HISS gives ZrAg2In4 (P4/mmm) a V/N of 22 Å³/atom.
PET-OMat-S (machine-learned potential) gives IrRh$_2$ (I4/mmm, No. 139) a V/N of 14 Å³/atom.